DFT results

crystal, space group, case, functional, remark, substitution energy [eV]
Pd2AuAl intermetallic, P4/mmm, "lithium substituting for palladium (LiPd), 1 out of 16", HSE06 hybrid DFT, doubtful: it includes the strain energy of another functional's geometry, 0.51
niobium sulfide Nb3S4, P63/m, "lanthanum substituting for niobium (LaNb), 1 out of 12", MACE-MPA-0 (machine-learned potential), -, -0.10
Ga5In3TeSe7, P3m1, "mercury substituting for gallium (HgGa) (site 3 of 5), 1 out of 15", SevenNet-0+D3(BJ) (machine-learned potential), -, 0.77
Sc2Zr3Zn2, R3m, "Au substituting for Zn (next to 4 Sc, 3 Zn and 4 Zr), 1 in 8", MACE-MPA-0 (machine-learned potential), -, -0.71
ordered In0.125Al0.875N, Pm, "oxygen substituting for nitrogen (ON) (site 2 of 8), 1 out of 16", r2SCAN meta-GGA, -, -0.05
MgScGa, P31m, "Sn substituting for Ga (next to 6 Mg and 3 Sc), 1 in 9", DFT (PBEsol), -, 0.26
NiB, Cmcm, "Ga substituting for Ni, 1 in 12", MACE-MPA-0 (machine-learned potential), -, 2.13
Mg4La2RhAg, Amm2, "K substituting for La (13-fold site), 1 in 8", HSE06 hybrid DFT, -, 1.62
MgY2Sn9, P4/mmm, "Ti substituting for Y, 1 in 4", HSE06 hybrid DFT, -, 2.44
ScBr2I, C2/m, "zirconium substituting for scandium (ZrSc), 1 out of 8", HSE06+D3(BJ), -, 1.91
SnSTe, R3m, "lead substituting for tin (PbSn) (3-fold site), 1 out of 8", TM, doubtful: it includes the strain energy of another functional's geometry, 0.63
SrAgIn intermetallic, P31m, "palladium substituting for silver (PdAg) (next to 3 In and 6 Sr), 1 out of 9", r2SCAN+SOC, doubtful: it includes the strain energy of another functional's geometry, -0.77